Calculated properties

Calculations on the (100) surface of Cu2Sb-type MnAlGe (space group P4/nmm) (7.7 Å film) with PBEsol yield a surface energy of 1.6 J/m².
Calculations on a (10-10)-oriented NiAs-type nickel polonide surface (3.6 Å slab) with PBEsol yield a surface energy of 0.6 J/m².
With rev-vdW-DF2, we obtain for a (100)-oriented Y₄AsTe₃ surface (space group I4/mmm) (9.0 Å slab) (remark: doubtful: it includes the strain energy of another functional's geometry) a surface energy of 0.6 J/m².
Calculations on a (10-10)-oriented YZn₂Ga surface (space group P6₃/mmc) (7.4 Å slab) with r2SCAN+D3(BJ)-ATM yield a surface energy of 1.6 J/m².
With HISS, we obtain for a (110)-oriented MgHfPt₂Sb₂ surface (space group I-42d) (6.7 Å slab) (remark: doubtful: it includes the strain energy of another functional's geometry) a surface energy of 1.5 J/m².
Calculations on a (001)-oriented HgP₂ surface (space group P4₃2₁2) (19.6 Å slab) with HSE06 yield a surface energy of 0.3 J/m².
Calculations on a (100)-oriented Al₅NP₃As surface (space group Imm2) (7.5 Å slab) with HSE06 (remark: doubtful: it includes the strain energy of another functional's geometry) yield a surface energy of 0.9 J/m².
With HSE06, we obtain for a (010)-oriented Zr₂RhAu₆ surface (space group C2/m) (5.8 Å slab) (remark: doubtful: it includes the strain energy of another functional's geometry) a surface energy of 1.6 J/m².